Simulation summary

We ran HSE06 ΔSCF on r2SCAN+rVV10 geometries on a C atom (in a molecule with no bond to the surface; bonded to H and 2 C; one of 5 alike) of intact adsorbed benzaldehyde on amorphous SiO2 bearing 4.1 OH groups per square nanometer (adsorbed at a surface density of 0.69 × 10¹⁴ per cm²) (remark: not checked against measurements; one small patch, and a learned potential made the glass; the surface is metastable, as it has a lower form; at best metastable, as a reacted form is lower) and found that its core-level C 1s binding-energy shift (relative to C bonded to H and 2 C in gaseous benzaldehyde, 1.39 and 1.39 Å from its heavy neighbours) is -0.53 eV.